First-principles data

crystal & case & theory & remark & spectral centroid E$_c$ of the O K-edge absorption over 528–548 eV at 1 eV broadening, calibrated using the measured ZnO peak and averaged over the 3 sites with 2 In + 2 Zn coordination [eV] & spectral centroid E$_c$ of the O K-edge absorption over 528–548 eV at 1 eV broadening, calibrated using the measured ZnO peak and averaged over the 4 sites with 3 In + 1 Zn coordination [eV] & spectral centroid E$_c$ of the O K-edge absorption over 528–548 eV at 1 eV broadening, calibrated using the measured ZnO peak and averaged over the 11 sites with 1 In + 3 Zn coordination [eV] & normalized first moment of the O K-edge absorption spectrum over 528–548 eV (1 eV broadening, calibrated to the measured ZnO peak, 7-site average for O bound to 4 Zn) [eV] & mean change in the oxygen K-edge X-ray absorption onset energy of the same atom on introducing the defect (27 sites) [eV] & shift of the O K-edge absorption threshold with respect to the same atom in the absence of the defect, minimum across 27 sites [eV] \\
\hline
amorphous In-Zn mixed oxide with a molar In-to-Zn ratio of 1:3 & O atom (of those within 4 Å) whose 1s level changes most at an O vacancy (charge 0) & r2SCAN with half a core hole & such values missed their lab check; a learned potential made the glass; most sites may ionize in a larger cell; some sites aren't minima in HSE06; some sites include a lasting rearrangement of the glass & 538.77 & 538.21 & 538.56 & 538.71 & -0.32 & -1.02 \\